BHI* → BH* + I* on Mo(321) / RPBE//rev-vdW-DF2 / activation barrier from the adsorbed reactant 0.01 eV
Si-I, complex of interstitial iron and a boron substitutional (Fe_i–B_Si), spin-3/2 defect with charge 0 in a roughly C_3v configuration / DD-PBE0 on HSE06 geometries / net spin on all the B atoms 0.04 electrons / net spin on all the Fe atoms 2.47 electrons / net spin on all the Si atoms 0.49 electrons
Pd_4 supported on the 0.25 ML (2×2) phase of hcp-bound O on Ru(0001), without surface reaction / r2SCAN+rVV10 (remark: this method missed its lab check; a larger cell may hold a lower, longer shape; rests on an intact structure that is metastable against reacting with the surface; the slab's magnetism may be an artefact) / energy of the heaped or upright form less the flat-lying form 1.04 eV
gas-phase dissociative ionization e⁻ + SiH2(OtBu) → SiH2 + OtBu⁺ (rearranged) + 2 e⁻ / CCSD(T)//ωB97X-D3(BJ) (remark: not checked against measurements) / thermochemical threshold energy at 0 K 9.72 eV
bare β-Si3N4(0001), surface N atom (bonded to 2 Si, and to Hf of the adsorbate; 0.2 Å below the adsorbate-free surface's top heavy atom; one of 3 alike) beside intact adsorbed Hf(NMe2)4, coverage 0.67 per nm² / HSE06 ΔSCF on r2SCAN+rVV10 geometries (remark: its lab check passed, but had no case like this; the surface is metastable, as it has a lower form; partly dissociated, with a bond stretched by over 18%) / core-level N 1s binding energy (from the vacuum level of the adsorbate-free surface, calibrated to one measured line) 402.03 eV / core-level N 1s binding-energy shift (relative to the substrate's own line) -0.63 eV
gaseous NHF2, name: difluoroamine / ωB97M-V//ωB97X-D3(BJ) / change in the cation's energy on relaxing from the neutral's geometry -1.09 eV
InF3(01-12) surface, reaction InI3* → In vacancy + InI3(g) at a top In atom (originally bonded to 6 F), 1.17 nm² surface cell / ωB97M-V//r2SCAN+rVV10 (remark: not checked against measurements; a state may be metastable) / desorption energy of the etch product 2.52 eV
α-cristobalite SiO2(101) surface with 4.9 single silanol groups per nm², band of the skeletal bend at C bonded to Mo and O (mixed with the skeletal bend at Mo bonded to five C and O; the highest in wavenumber of 4 such; 2 modes per cell) at the reacting site after the step Mo(CO)6 → Mo(CO)5* + CO, cell area 1.6 nm² / DFT (PBEsol) (remark: not checked against measurements; the product may have lower forms) / infrared intensity (per cell, field normal to the surface) 9.9 km/mol
O-vacancy defect near the interface between Al2O3 and Al0.25Ga0.75N(0001), interface 2 between Al0.25Ga0.75N (N face, (000-1)) and amorphous Al2O3, 1.7 Å into the Al2O3, 3 Al nearest neighbours, E_F at VBM (Al0.25Ga0.75N), with respect to O2 molecules / HISS (remark: one site in one model; not checked against measurements) / formation energy (charge +1) 4.05 eV
Ta in P4_2/mnm, tetragonal, Cu dissolved / PBEsol on r2SCAN geometries (remark: the same calculation in r2SCAN missed its lab check) / equilibrium activation energy of diffusion as an interstitial, from its most stable site 3.16 eV
V_O with 2 added F near the a-Al2O3/a-InGaZn4O7 interface, distance from interface 1 into the amorphous InGaZn4O7: 2.2 Å / hybrid DFT (HSE06) (remark: one site in one model; not checked against measurements) / binding energy (positive if bound) relative to 2 free F atoms (charge 0 before and after) 9.02 eV / binding energy (positive if bound) relative to 2 free F atoms (Fermi level at the CBM of amorphous InGaZn4O7) 9.02 eV
reaction OsOF4(g) + e⁻ → OsOF3⁺(g) + F⁻(g) + e⁻ / ωB97M-V//ωB97X-D3(BJ) (remark: not checked against measurements) / thermochemical threshold energy at 0 K 10.98 eV